LuNi2O5 (Pbam)
functional: r²SCAN+U
crystal density: 7.69 g/cm^3
energy relative to the most stable decomposition products: 13 meV/atom

GdCu8Mg3VSi3Te4Se12 (Pm)
functional: r2SCAN
crystal density: 5.17 g/cm^3
energy relative to the most stable decomposition products: 106 meV/atom
crystal binding energy relative to isolated atoms: 3.69 eV per atom

Nb40W8Os16O (P-4m2), spin-restricted
functional: r2SCAN
crystal density: 12.65 g/cm^3
crystal binding energy relative to isolated atoms: 7.26 eV per atom
N(EF): 0.446 per eV per atom

MoSi2N4 (P63/mmc)
functional: r2SCAN
crystal density: 4.73 g/cm^3
crystal binding energy relative to isolated atoms: 5.97 eV per atom

Nd2PdO4 (P21/c), spin-restricted
functional: r2SCAN
crystal density: 7.53 g/cm^3
experiment: Nd2PdO4 (I4/mmm): density 7.654 g/cm³ (X-ray density, X-ray powder diffraction)

spinel GaV2O4 (Fd-3m)
functional: r2SCAN
crystal density: 5.36 g/cm^3
energy relative to the most stable decomposition products: -24 meV/atom
crystal binding energy relative to isolated atoms: 5.79 eV per atom
N(EF): 0.17 per eV per atom

CsK3LaBi3S8 (R32)
functional: r2SCAN
crystal density: 4.51 g/cm^3
energy relative to the most stable decomposition products: 21 meV/atom
crystal binding energy relative to isolated atoms: 3.57 eV per atom

WRe3ON7H4 (Pm)
functional: r²SCAN+rVV10
crystal density: 9.90 g/cm^3
energy relative to the most stable decomposition products: 3 meV/atom
crystal binding energy relative to isolated atoms: 5.35 eV per atom

CuHg2AlTe4 (Pmn21)
functional: r²SCAN+rVV10
crystal density: 6.79 g/cm^3
energy relative to the most stable decomposition products: 7 meV/atom
crystal binding energy relative to isolated atoms: 2.68 eV per atom

Co2Ge (I4/mmm)
functional: r2SCAN
crystal density: 8.93 g/cm^3
crystal binding energy relative to isolated atoms: 4.35 eV per atom
N(EF): 0.686 per eV per atom
experiment: Co2Ge (hexagonal, P63/mmc): density 8.91 g/cm³

LiMg6Ni (I4/mmm)
functional: r2SCAN
crystal density: 2.32 g/cm^3
energy relative to the most stable decomposition products: 22 meV/atom
crystal binding energy relative to isolated atoms: 2.11 eV per atom
N(EF): 0.33 per eV per atom

La47ScNi15B (Cm), spin-restricted
functional: r2SCAN
crystal density: 6.46 g/cm^3
crystal binding energy relative to isolated atoms: 4.29 eV per atom
N(EF): 1.092 per eV per atom

CoBi3 (P21/c)
functional: r²SCAN+rVV10
crystal density: 10.93 g/cm^3
energy relative to the most stable decomposition products: 133 meV/atom
crystal binding energy relative to isolated atoms: 3.02 eV per atom
N(EF): 0.51 per eV per atom

K6PdAs2 (R-3m)
functional: r²SCAN+rVV10
crystal density: 2.89 g/cm^3
energy relative to the most stable decomposition products: 6 meV/atom
crystal binding energy relative to isolated atoms: 2.21 eV per atom

TaNiAl (F-43m)
functional: r2SCAN
crystal density: 9.39 g/cm^3
energy relative to the most stable decomposition products: 109 meV/atom
crystal binding energy relative to isolated atoms: 5.78 eV per atom

ZnGa26N27 (F-43m)
functional: r2SCAN
crystal density: 6.09 g/cm^3
energy relative to the most stable decomposition products: 31 meV/atom
crystal binding energy relative to isolated atoms: 4.39 eV per atom
N(EF): 0.19 per eV per atom

Li2Zr3N4 (R3m)
functional: r2SCAN
crystal density: 5.73 g/cm^3
energy relative to the most stable decomposition products: 26 meV/atom
crystal binding energy relative to isolated atoms: 5.95 eV per atom
N(EF): 0.07 per eV per atom

Ni2GeAs (P-6m2)
functional: LDA
crystal density: 8.27 g/cm^3
energy relative to the most stable decomposition products: 6 meV/atom
N(EF): 0.59 per eV per atom

ScSiSe (P4/nmm)
functional: r2SCAN
crystal density: 4.47 g/cm^3
crystal binding energy relative to isolated atoms: 4.87 eV per atom
N(EF): 0.352 per eV per atom

LiInHfZrS6 (C2/c)
functional: r²SCAN+rVV10
crystal density: 4.38 g/cm^3
energy relative to the most stable decomposition products: 32 meV/atom
crystal binding energy relative to isolated atoms: 5.04 eV per atom

Li2ZnGeSe2S2 (C2)
functional: r²SCAN+rVV10
crystal density: 3.65 g/cm^3
energy relative to the most stable decomposition products: 5 meV/atom
crystal binding energy relative to isolated atoms: 3.53 eV per atom

NiHfF7 (P21)
functional: r²SCAN+rVV10
crystal density: 5.72 g/cm^3
energy relative to the most stable decomposition products: 62 meV/atom
crystal binding energy relative to isolated atoms: 5.09 eV per atom

CsNb5W4Si18N36 (P-6)
functional: PBEsol
crystal density: 4.52 g/cm^3
energy relative to the most stable decomposition products: 22 meV/atom
N(EF): 0.16 per eV per atom

Ag4MoTeO8 (F-43m)
functional: r2SCAN
crystal density: 6.39 g/cm^3
crystal binding energy relative to isolated atoms: 3.95 eV per atom

TiHg3 (Cmcm)
functional: r2SCAN
crystal density: 12.48 g/cm^3
crystal binding energy relative to isolated atoms: 1.46 eV per atom
N(EF): 0.46 per eV per atom

AlGeAsO6 (P42nm)
functional: r²SCAN+rVV10
crystal density: 5.56 g/cm^3
energy relative to the most stable decomposition products: -5 meV/atom
crystal binding energy relative to isolated atoms: 5.24 eV per atom

Bi25GaO40 (P23), no spin
functional: r2SCAN
crystal density: 9.16 g/cm^3
crystal binding energy relative to isolated atoms: 3.92 eV per atom

Ta4Se9 (R3m)
functional: r²SCAN+rVV10
crystal density: 7.03 g/cm^3
energy relative to the most stable decomposition products: 129 meV/atom
crystal binding energy relative to isolated atoms: 5.19 eV per atom
N(EF): 0.60 per eV per atom

Co3RuPd2 (P4mm)
functional: r2SCAN
crystal density: 10.48 g/cm^3
energy relative to the most stable decomposition products: 80 meV/atom
crystal binding energy relative to isolated atoms: 4.71 eV per atom
N(EF): 0.62 per eV per atom

Sr3Pd4H12 (P4/mmm)
functional: r2SCAN
crystal density: 5.57 g/cm^3
energy relative to the most stable decomposition products: 24 meV/atom
crystal binding energy relative to isolated atoms: 3.07 eV per atom
N(EF): 0.14 per eV per atom

KLiSbH (P4/nmm)
functional: r²SCAN+rVV10
crystal density: 2.88 g/cm^3
energy relative to the most stable decomposition products: 122 meV/atom
crystal binding energy relative to isolated atoms: 2.32 eV per atom

Sc2Nb2AlC2Cl (P63/mmc)
functional: PBEsol
crystal density: 5.18 g/cm^3
energy relative to the most stable decomposition products: 20 meV/atom
N(EF): 0.22 per eV per atom